First-principles data

## vitreous InGaZnO4, reaction Zn-O + HCl → Zn-Cl + H-O of one molecule with one Zn-O bond, one representative bond, r = 1.98 Å, attacked atom Zn (neighbors O ×4), leaving atom O (neighbors Zn ×3, In ×1, angles to the bond 86°/109°/114°)
PBE0-D3(BJ) on r²SCAN+rVV10 geometries results
remark: a learned potential made the glass
computed Eg (Γ point, unreacted cell without the molecule): 3.24 eV

## amorphous SiOCN containing 11 atomic percent hydrogen (modeled as Si40O40N18C10H14), reaction Si-C + H2S → Si-SH + H-C of one molecule with one Si-C bond, attacked site SiO_2N_1C_1, representative 1.88 Å bond, leaving C bound to 4 Si at 105°, 111° and 122° to it
PBE0-D3(BJ) on r²SCAN+rVV10 geometries results
remark: the glass is a bond-switching model
computed Eg (Γ point, unreacted cell without the molecule): 6.67 eV
computed reactant-state energy gap of the cell at the Gamma point (molecule alongside): 6.51 eV
computed zone-centre energy gap of the cell at the reaction's saddle point: 5.02 eV
computed zone-centre energy gap of the cell at the product geometry: 6.33 eV